Calculations on IM2 (aqueous Si–O cleavage by HF2⁻, Si(OH)3-OSi(OSiH3)3 cluster model of SiO2) (3 further explicit waters, etchant at 1 mol/L, associative path; at this point: adduct) with ωB97M-V/SMD//B3LYP-D4 yield a Wiberg index of the scissile Si–O bond to the leaving group of 0.31, an IAO atomic charge at the Si centre of 1.92 e, a leaving-oxygen IAO charge of -0.88 e and a WBI(Si–F, new bond) of 0.52.
Calculations on the second transition state in the aqueous cleavage of the Si-O bond of Si(OH)-O at a corner of the cube Si8O12, whose other corners bear H (a cluster model of SiO2) by HF (3 further explicit waters, etchant at 1 mol/L, associative path; at this point: Si-O breaks and 2 H transfers) with ωB97M-V/SMD//B3LYP-D4 yield a Wiberg index of the scissile Si–O bond to the leaving group of 0.36, an IAO atomic charge at the Si centre of 1.93 e and a leaving-oxygen IAO charge of -0.92 e.